formula & system & theory & remark & result \\
\hline
gas-phase oxidative addition Ru(Me-amd)2(CO) + Si2H6 → Ru(Me-amd)2(SiH3)2(CO) & Me-amd: N,N'-dimethylacetamidinate & r²SCAN-D4//ωB97X-D3(BJ) & the same calculation in ωB97M-V missed its lab check on activation energies & 298 K activation enthalpy for the singlet channel measured from the separated-reactant asymptote -15.6 kJ mol⁻¹ \\
the gas-phase ligand exchange SiH(CH3)3 + Si(CH3)3(N(CH3)2) → SiH(CH3)2(N(CH3)2) + Si(CH3)4 & - & PW6B95-D3(BJ)//ωB97X-D3(BJ) & not checked against measurements & 298 K activation enthalpy for the singlet channel measured from the separated-reactant asymptote 217.9 kJ mol⁻¹ \\
the gas-phase abstraction Cu(P(CH3)3)(acac) + O → Cu(P(CH2)(CH3)2)(acac) + OH & acac: acetylacetonate & PBE0-D3(BJ)//ωB97X-D3(BJ) & the same calculation in ωB97M-V missed its lab check on activation energies; the saddle lies below the separated products & activation enthalpy ΔH‡ at 298 K for the triplet pathway from isolated reactants -130.1 kJ mol⁻¹ \\
the gas-phase ligand exchange WH2Cp2 + SiCl4 → WHCp2Cl + SiHCl3 & - & PBE0-D3(BJ)//ωB97X-D3(BJ) & not checked against measurements & 298 K activation enthalpy for the singlet channel measured from the separated-reactant asymptote 138.4 kJ mol⁻¹ \\
the gas-phase insertion TaH3Cp2 + SiF2 → TaH2(SiHF2)Cp2 & - & PW6B95-D3(BJ)//ωB97X-D3(BJ) & the same calculation in ωB97M-V missed its lab check on activation energies & 298 K activation enthalpy for the singlet channel measured from the separated-reactant asymptote -33.5 kJ mol⁻¹ \\
gas-phase reaction BBr3 + CH3C(O)OH → BBr2OC(CH3)(O) + HBr & - & CCSD(T)//ωB97X-D3(BJ) & the same calculation in ωB97M-V missed its lab check on activation energies; its basis overbinds saddles with such heavy atoms, so the barrier is probably too low & 298 K activation enthalpy for the singlet channel measured from the separated-reactant asymptote -21.3 kJ mol⁻¹ \\
homogeneous gas reaction in which Al(CH3)2Cl and SiH2I2 swap ligands to yield Al(CH3)ClI and SiH2ICH3 & - & PW6B95-D3(BJ)//ωB97X-D3(BJ) & not checked against measurements & 298 K activation enthalpy for the singlet channel measured from the separated-reactant asymptote 66.1 kJ mol⁻¹ \\
gas-phase reaction Hf(CH3CH(CH3)O)4 + SiH3NHSiH3 → Hf(CH3CH(CH3)O)3(N(SiH3)2) + CH3CH(CH3)OH & second reactant: a molecular model of an imide bridge; surface modeled: silicon nitride & ωB97M-V//ωB97X-D3(BJ) & not checked against measurements; the saddle lies below the separated products & 298 K activation enthalpy for the singlet channel measured from the separated-reactant asymptote -5.5 kJ mol⁻¹ \\
gas-phase protolysis Mo(CH2CHCH2)Cp(CO)2 + H2O2 → Mo(OOH)Cp(CO)2 + CH3CHCH2 & - & ωB97M-V//ωB97X-D3(BJ) & this method missed its lab check on activation energies; part of the path wasn't followed, so the barrier may be higher & 298 K activation enthalpy for the singlet channel measured from the separated-reactant asymptote 89.9 kJ mol⁻¹ \\
gas-phase reaction Hf(MeCp)2(CH3)2 + SiH3OSiOSiH3 → Hf(Si(CH3)(OSiH3)2)(MeCp)2(CH3) & second reactant: a molecular model of a twofold Si, which is a silylene; surface modeled: silica & PW6B95-D3(BJ)//ωB97X-D3(BJ) & not checked against measurements & 298 K activation enthalpy for the singlet channel measured from the separated-reactant asymptote -32.3 kJ mol⁻¹ \\
homogeneous gas reaction Nb(CH3O)5 + NH2 → Nb(CH3O)4(HCHO) + NH3 (abstraction route) & - & PBE0-D3(BJ)//ωB97X-D3(BJ) & the same calculation in ωB97M-V missed its lab check on activation energies & 298 K activation enthalpy for the doublet channel measured from the separated-reactant asymptote -32.0 kJ mol⁻¹ \\
gas-phase reaction Hf(CH3O)3F + CH3OH → Hf(CH3O)4 + HF & - & ωB97M-V//ωB97X-D3(BJ) & this method missed its lab check on activation energies; the saddle lies below the separated products & 298 K activation enthalpy for the singlet channel measured from the separated-reactant asymptote 3.0 kJ mol⁻¹ \\
the gas-phase protolysis Ti(OH)I3 + H2O → Ti(OH)2I2 + HI & - & CCSD(T)//ωB97X-D3(BJ) & the same calculation in ωB97M-V missed its lab check on activation energies; a structure keeps a stray imaginary mode; its basis overbinds saddles with such heavy atoms, so the barrier is probably too low & 298 K activation enthalpy for the singlet channel measured from the separated-reactant asymptote 39.2 kJ mol⁻¹ \\
the gas-phase reaction IrCl3 + NH3 → IrCl2(NH2) + HCl & - & CCSD(T)//PBE0-D3(BJ) & not checked against measurements; the program warned about an electronic state; a large T1 diagnostic; the products need a change of spin; the barrier from the reactants' complex may be much higher & HTS − ΣH(separated reactants) at 298 K, one step 8.8 kJ mol⁻¹ \\
gas-phase reaction Sn(CH3)4 + HCl → Sn(CH3)3Cl + CH4 & - & CCSD(T)//ωB97X-D3(BJ) & the same calculation in ωB97M-V missed its lab check on activation energies; its basis overbinds saddles with such heavy atoms, so the barrier is probably too low & 298 K activation enthalpy for the singlet channel measured from the separated-reactant asymptote 92.3 kJ mol⁻¹ \\
gas-phase protolysis Co(EtCp)2 + HI → Co(EtCp)I + EtCpH & EtCpH: 1-ethylcyclopentadiene & PBE0-D3(BJ)//ωB97X-D3(BJ) & the same calculation in ωB97M-V missed its lab check on activation energies & enthalpic barrier on the quartet potential energy surface at 298 K with respect to infinitely separated reactants 42.0 kJ mol⁻¹ \\
gas-phase reaction Ga(CH3)2I + HI → Ga(CH3)I2 + CH4 & - & PBE0-D3(BJ)//ωB97X-D3(BJ) & the same calculation in ωB97M-V missed its lab check on activation energies & 298 K activation enthalpy for the singlet channel measured from the separated-reactant asymptote 21.0 kJ mol⁻¹ \\
the gas-phase ligand exchange Sn(CH3)4 + Si2H6 → SnH(CH3)3 + CH3SiH2SiH3 & - & PW6B95-D3(BJ)//ωB97X-D3(BJ) & not checked against measurements & 298 K activation enthalpy for the singlet channel measured from the separated-reactant asymptote 231.5 kJ mol⁻¹ \\
gas-phase ligand exchange Ru(CH3)Cp(CO)2 + AlCl3 → RuCpCl(CO)2 + Al(CH3)Cl2 & - & ωB97M-V//ωB97X-D3(BJ) & not checked against measurements; the saddle lies below the separated products & 298 K activation enthalpy for the singlet channel measured from the separated-reactant asymptote 24.7 kJ mol⁻¹ \\
homogeneous gas reaction in which WBr5 and SiCl4 swap ligands to yield WBr4Cl and SiBrCl3 & - & ωB97M-V//ωB97X-D3(BJ) & not checked against measurements; strong spin-orbit coupling is left out & 298 K activation enthalpy for the doublet channel measured from the separated-reactant asymptote 89.9 kJ mol⁻¹ \\
gas-phase reaction PtCl2(CO)2 + H2O2 → Pt(OOH)Cl(CO)2 + HCl & - & PW6B95-D3(BJ)//ωB97X-D3(BJ) & the same calculation in ωB97M-V missed its lab check on activation energies & 298 K activation enthalpy for the singlet channel measured from the separated-reactant asymptote 67.7 kJ mol⁻¹ \\
gas-phase reaction SiH2Br2 + H2 → SiH3Br + HBr & - & ωB97M-V//ωB97X-D3(BJ) & this method missed its lab check on activation energies & 298 K activation enthalpy for the singlet channel measured from the separated-reactant asymptote 209.5 kJ mol⁻¹ \\
the gas-phase silylation MoO2(acac)2 + SiHCl3 → MoO2(SiCl3)(acac) + Hacac & Hacac: acetylacetone (enol), acac: acetylacetonate & PW6B95-D3(BJ)//ωB97X-D3(BJ) & not checked against measurements; a far lower saddle may exist & 298 K activation enthalpy for the singlet channel measured from the separated-reactant asymptote 190.0 kJ mol⁻¹ \\
homogeneous gas reaction in which MoF5 and BCl3 swap ligands to yield MoClF4 and BCl2F & - & PW6B95-D3(BJ)//ωB97X-D3(BJ) & not checked against measurements & 298 K activation enthalpy for the doublet channel measured from the separated-reactant asymptote -15.2 kJ mol⁻¹ \\
gas-phase reaction RuF5 + CH3CH2OH → Ru(CH3CH2O)F4 + HF & - & r²SCAN-D4//ωB97X-D3(BJ) & the same calculation in ωB97M-V missed its lab check on activation energies; the saddle lies below the separated products & enthalpic barrier on the quartet potential energy surface at 298 K with respect to infinitely separated reactants -104.9 kJ mol⁻¹ \\
gas-phase protolysis Pt(MeCp)(CH3)3 + PH3 → Pt(MeCp)(CH3)2(PH2) + CH4 & - & r²SCAN-D4//ωB97X-D3(BJ) & the same calculation in ωB97M-V missed its lab check on activation energies & 298 K activation enthalpy for the singlet channel measured from the separated-reactant asymptote 130.4 kJ mol⁻¹ \\
gas-phase reaction between SiHCl3 and GeH2 yielding the insertion product GeH2ClSiHCl2 & - & ωB97M-V//ωB97X-D3(BJ) & this method missed its lab check on activation energies & 298 K activation enthalpy for the singlet channel measured from the separated-reactant asymptote 10.2 kJ mol⁻¹ \\
homogeneous gas reaction in which MoO2Br2 and SiCl(CH3)3 swap ligands to yield MoO2BrCl and SiBr(CH3)3 & - & ωB97M-V//ωB97X-D3(BJ) & not checked against measurements & 298 K activation enthalpy for the singlet channel measured from the separated-reactant asymptote 101.5 kJ mol⁻¹ \\
the gas-phase protolysis Hf(N(CH3)2)3Cp + N2H4 → Hf(N(CH3)2)3(NH2NH) + CpH & - & PW6B95-D3(BJ)//ωB97X-D3(BJ) & the same calculation in ωB97M-V missed its lab check on activation energies & 298 K activation enthalpy for the singlet channel measured from the separated-reactant asymptote 81.9 kJ mol⁻¹ \\
gas-phase reaction TiF4 + CH3SH → Ti(CH3S)F3 + HF & - & CCSD(T)//ωB97X-D3(BJ) & the same calculation in ωB97M-V missed its lab check on activation energies; its basis overbinds saddles with such heavy atoms, so the barrier is probably too low & 298 K activation enthalpy for the singlet channel measured from the separated-reactant asymptote 72.1 kJ mol⁻¹ \\
gas-phase reaction In(CH3)I2 + HI → InI3 + CH4 & - & PBE0-D3(BJ)//ωB97X-D3(BJ) & the same calculation in ωB97M-V missed its lab check on activation energies & 298 K activation enthalpy for the singlet channel measured from the separated-reactant asymptote 34.3 kJ mol⁻¹ \\
homogeneous gas reaction in which Ti(CH3)Cl3 and SiH2I2 swap ligands to yield Ti(CH3)Cl2I and SiH2ClI & - & r²SCAN-D4//ωB97X-D3(BJ) & not checked against measurements & 298 K activation enthalpy for the singlet channel measured from the separated-reactant asymptote 91.5 kJ mol⁻¹ \\